Calculated properties

## La2ZrTe4Se [Pnma, No. 62], start: r²SCAN
G0W0 from r2SCAN results
least direct gap by G0W0 from r2SCAN: 1.40 eV
excess of the least direct gap over the band gap by G0W0 from r2SCAN: 0.00 eV

## Ge31As12 [R32]
r2SCAN meta-GGA results
volume: 26.6 Å³ per atom

## La2Zr2O5S2 [I4/mmm, No. 139]
r2SCAN meta-GGA results
density: 5.07 g/cm³
energy above competing phases: -9 meV/atom
cohesive energy: 6.99 eV/atom

## BeAl2O4(11-20) surface [R-3, No. 148]
r2SCAN meta-GGA results
surface energy: 1.68 J/m²

## Ni7PtSi8 [P-1]
r2SCAN meta-GGA results
shear modulus: 91 GPa
Young's modulus: 233 GPa

## V3Mo2Re4N8 [P-6m2]
r2SCAN meta-GGA results
volume: 9.9 Å³ per atom

## Pd6In2B [Fm-3m], (111) surface
RPBE results
remark: on (111), next to Pd
barrier to splitting gaseous CH4 in RPBE: 1.48 eV
transition-state energy for splitting CH4 in RPBE: 1.48 eV
energy of CH4's fragments side by side in RPBE: 1.01 eV

## SrPbMo2O8 [I-4, No. 82]
r2SCAN+rVV10 results
bulk modulus: 79 GPa

## Ag7MgAl7RuF32(001) surface [P1, No. 1]
r2SCAN meta-GGA results
remark: may be polar
surface energy: 0.45 J/m²

## Li2Ca2IF5 [P4/nmm, No. 129]
r2SCAN meta-GGA results
magnetic moment: 0.00 μB per atom

## Os4GeSi3(201) surface [P2_1, No. 4]
r2SCAN meta-GGA results
surface energy: 2.23 J/m²

## BaAuAs [P63/mmc]
r2SCAN meta-GGA results
shear modulus: 34 GPa
Young's modulus: 85 GPa

## Cs2HfSBr4 [P4/mmm]
HSE06 hybrid DFT results
calculated least direct gap: 3.41 eV
calculated band gap with spin-orbit coupling: 3.35 eV

## MgTi2O4(001) surface [Cmcm, No. 63]
DFT (PBEsol) results
work function: 2.99 eV

## Na3LiBi4Se8 [R-3m, No. 166]
r2SCAN+rVV10 results
volume: 25.8 Å³ per atom

## Sr2Be3Al2O8(120) surface [Pmn2_1, No. 31]
the study of adsorption in HSE06+D4 (starting from r2SCAN's structures) results
adsorption energy of F by HSE06+D4: 0.34 eV

## La3Mg3Ni2Zn(10-10) surface [P-62m, No. 189], spin-unpolarized
r2SCAN meta-GGA results
work function: 2.55 eV

## MgF2 [P2/m]
r2SCAN+rVV10 results
formation energy: -3.77 eV per atom
lab value: MgF2 (P42/mnm): formation enthalpy -1124.2 kJ/mol (298 K)

## Mg2ZrTe4 [P2/m, No. 10]
r2SCAN+rVV10 results
magnetic moment: 0.00 μB per atom

## Hf4In2C3Sb2 [P-3m1, No. 164]
r2SCAN+rVV10 results
density: 9.94 g/cm³
energy above competing phases: 50 meV/atom
cohesive energy: 6.26 eV/atom
states at Fermi level: 0.31 per eV per atom

## Lu7Zr8N16 [R-3m]
DFT (PBEsol) results
shear modulus: 141 GPa
Young's modulus: 345 GPa

## Sc4Ru3Sn(001) surface [P4/mmm, No. 123]
RPBE results
adsorption energy of N by RPBE: -1.93 eV

## FeNiAl2 [Fm-3m], (110) surface
r2SCAN meta-GGA results
work function: 4.77 eV

## CsTi2Ru4As2 [I4/mmm, No. 139]
r2SCAN, with faces that a learned potential relaxed and DFT didn't results
formation energy of a 5 nm particle, from slabs that a learned potential relaxed and DFT didn't: -0.319 eV per atom

## ZrSb [P63/mmc], no spin
r2SCAN meta-GGA results
volume: 25.6 Å³ per atom

## LaAg2Cd8Sn [I4_1/amd, No. 141]
r2SCAN meta-GGA results
formation energy: -0.18 eV per atom

## Hf3TiC2N2 [R-3m], (01-18) surface, slab: large
learned potential, on a structure that it relaxed and DFT didn't results
adsorption energy of H by a learned potential, on a structure that it relaxed and DFT didn't: -0.27 eV
adsorption energy of N by a learned potential, on a structure that it relaxed and DFT didn't: -0.23 eV
adsorption energy of H less that of N by a learned potential, on a structure that it relaxed and DFT didn't: -0.04 eV

## Ba4Ni4CrO3(PO4)(P2O7)3 [P1]
r2SCAN+U results
remark: the magnetic order is undecided
largest atomic moment: 1.71 μB
magnetisation: 0.06 T
lead of parallel spins over the best other order: -17 meV per magnetic atom

## AgAu2Al6 [P-3m1, No. 164]
r2SCAN meta-GGA results
shear modulus: 38 GPa
Young's modulus: 103 GPa

## TaMo5N9(11-3) surface [Cm, No. 8]
r2SCAN meta-GGA results
surface energy: 2.14 J/m²

## Sc27GeN24 [P4mm]
a learned potential, on slabs that it relaxed and DFT didn't results
mean surface energy of the equilibrium shape, from slabs that a learned potential relaxed and DFT didn't: 1.16 J/m²
share of the equilibrium shape on its main form of face, from slabs that a learned potential relaxed and DFT didn't: 50 %
flatness of the equilibrium shape, from slabs that a learned potential relaxed and DFT didn't: 1.99
elongation of the equilibrium shape, from slabs that a learned potential relaxed and DFT didn't: 1
sphericity of the equilibrium shape, from slabs that a learned potential relaxed and DFT didn't: 0.76

## SrPbGaTaO6(11-20) surface [R3, No. 146]
r2SCAN meta-GGA results
surface energy: 1.16 J/m²